DFT results

CH₃CHCHCH₂/Ru(0001) adsorption system by rev-vdW-DF2 => shortest adsorbate-to-substrate C–Ru bond distance 2.15 angstrom, r_max(C–C), adsorbate-internal bonds 1.51 angstrom